DFT results

compound  symmetry  system  theory  remark  result
magnesium zinc telluride (MgZn2Te3)  C222_1, no. 20  -  r²SCAN  -  formation enthalpy -0.72 eV/atom
PdNi7Ge2Si6  Pm, no. 6  neutral Ge_{i}, 32 atoms/cell  HSE06  -  density of states N(E) averaged over approximately EF ± 0.4 eV 0.238 states/eV per atom
M-YTaO4  -  Ge_{Ta}, substitution level 1/4  LDA  -  cell spin magnetic moment 1 μB; largest local spin magnetic moment μ_spin 0.138 μB
Pt2PdNi6 intermetallic  P4_2/mnm, no. 136  Zn_{Pd}, substitution level 1/4  PBEsol  doubtful  cell spin magnetic moment 19.55 μB